Computed values

RPBE on rescaled r2SCAN geometries gives (210) cleavage of cubic iridium (Fm-3m, no. 225) (with a stepped cut in a cell of 4.71 × 7.19 Å at 77°) (remark: not checked against measurements) a work of cleavage into two relaxed surfaces with the energetically most favourable structure found at the r2SCAN level of 5.46 J/m².

HSE06 on r2SCAN geometries gives cleavage on the (0001) plane of ZnO (P63mc) (wurtzite structure, cut between atomic planes 1.98 Å apart, with Zn outermost on one side and O on the other) (remark: not checked against measurements; may depend on the slab's thickness) a relaxed cleavage energy (sum over both faces, 1×1 cell) of 4.38 J/m².